{"compound": "gas-phase ligand exchange Sc(N(CH3)2)3 + AlCl3 → Sc(N(CH3)2)2Cl + Al(N(CH3)2)Cl2", "method": "ωB97X-D3(BJ)", "Sc-N distance (reacting bond in the first reactant) [Å]": 2.00, "Sc-N Mayer bond order (reacting bond in the first reactant)": 0.88, "Hirshfeld charge on the Sc in the first reactant [e]": 0.68, "Al-Cl distance (reacting bond in the second reactant) [Å]": 2.07, "Al-Cl Mayer bond order (reacting bond in the second reactant)": 1.27, "Hirshfeld charge on the Al in the second reactant [e]": 0.54}